Simulation summary

ωB97M-V/SMD//B3LYP-D4 predicts that the third saddle point along the reaction coordinate for In–As cleavage by HF2⁻ in water (InAs modeled as an In(OH)2(H2O)-AsH2 cluster) (3 further explicit waters, etchant at 1 mol/L, a path on which the metal first binds the new group; at this point: In-F forms) has a forming-bond In–F Wiberg index of 0.08.